crystal	system	theory	remark	mid-film ε⊥ (vs. bulk clamped to the film's in-plane lattice) [%]	average out-of-plane polar displacement of cations relative to anions in the bulk [Å]
short-circuited SrRuO3/PbTiO3/SrRuO3 (001) capacitor with a tetragonal P4mm film and SrO-terminated electrodes	17-cation-layer film, TiO2 termination, biaxial epitaxial strain of -1%, SrRuO3 (cubic perovskite) strained to the film lattice, abrupt monodomain model	r2SCAN+rVV10	not checked against measurements	-5.3	0.47